{"compound": "tetragonal Ti3Pd5", "space_group": "P4/mmm", "system": "uniaxially strained by +2.4% along [100]", "method": "HSE06", "density of electronic states g(E) within roughly 0.2 eV on either side of the Fermi level [states/eV per atom]": 0.468, "E_strained − E_unstrained [meV atom⁻¹]": 1.189, "uniaxial stress σ (positive in tension) [GPa]": 1.052}
{"compound": "ZnAl2O4 spinel", "space_group": "Fd-3m", "system": "+1.5% shear strain between [001] and [110]", "method": "r²SCAN", "CBM effective mass [m0]": 0.37}
{"compound": "tetragonal U2Fe2Sn", "space_group": "P4/mbm", "method": "LDA", "remark": "doubtful: it includes the strain energy of another functional's geometry", "ΔE_f [eV/atom]": -0.20}
{"compound": "triclinic C14H10N4O4", "space_group": "P-1", "system": "at p = 0.5 GPa", "method": "DD-r2SCANH", "computed E_gap [eV]": 6.33}
{"compound": "hexagonal W3GaC2", "space_group": "P63/mmc", "system": "at p = 12 GPa", "method": "OFR2", "density of electronic states g(E) within roughly 0.4 eV on either side of the Fermi level [states/eV per atom]": 0.594}
{"compound": "monoclinic VMo2", "space_group": "P21/m", "method": "r²SCAN", "remark": "doubtful: two programs disagree under PBEsol", "optical constant n at 589 nm": 3.729, "absorption index k at 589 nm": 3.907, "absorption index k at 193 nm": 3.054}
{"compound": "Lu2SbTe", "space_group": "Fd-3m", "system": "on the lattice of Y2SbTe", "method": "PBEsol", "density of electronic states g(E) within roughly 0.4 eV on either side of the Fermi level [states/eV per atom]": 0.392}
{"compound": "orthorhombic MoAs2", "space_group": "Cmc21", "system": "(001) in-plane biaxial strain of +2%", "method": "HSE06", "computed E_gap [eV]": 0.00, "experimental value": "unstrained MoAs2 (C2/m): band gap 0 eV (a metal, no gap)"}
{"compound": "Fe3Pd4", "space_group": "C2/m", "method": "PBEsol", "remark": "without LO-TO splitting", "highest phonon wavenumber at q = 0 (without LO–TO splitting) [cm^-1]": 242}
{"compound": "cubic CaSiO3 perovskite", "space_group": "Pm-3m", "system": "-4.5% uniaxial strain along [001]", "method": "DD-RSH-CAM", "computed E_g^dir [eV]": 8.713}
{"compound": "trigonal W3VMn8", "space_group": "P3m1", "method": "WC", "computed E_gap [eV]": 0.00}
{"compound": "C4H5N3Se", "space_group": "P-1", "system": "on the lattice of C4H5N3S", "method": "HSE06+D3(BJ)", "remark": "doubtful", "hole conductivity effective mass (directional harmonic mean) [m0]": 2.846}
{"compound": "monoclinic CCl3F3Si", "space_group": "C2/m", "method": "r2SCAN+D3(BJ)", "computed E_g^dir [eV]": 6.831}
{"compound": "orthorhombic Mg2Si", "space_group": "Pnma", "system": "uniaxially strained by +1.6% along [001], zero transverse strain", "method": "BEEF-vdW", "density of electronic states g(E) within roughly 0.4 eV on either side of the Fermi level [states/eV per atom]": 0.227, "E_strained − E_unstrained [meV atom⁻¹]": 2.020, "uniaxial stress σ (positive in tension) [GPa]": 1.879}
{"compound": "Cd2Mn2SSe3", "space_group": "P1", "system": "-1.2% uniaxial strain along [001]", "method": "CAM-B3LYP", "computed E_gap [eV]": 4.96}
{"compound": "monoclinic SrPb4O5", "space_group": "C2/m", "method": "PBEsol", "density ρ [g/cm3]": 9.534, "average distance from each atom to its closest neighbor [Å]": 2.500, "cell parameter a [Å]": 12.14, "unit-cell edge length b [Å]": 3.652, "unit-cell parameter c [Å]": 8.974, "cell angle beta (conventional cell) [degrees]": 119.3}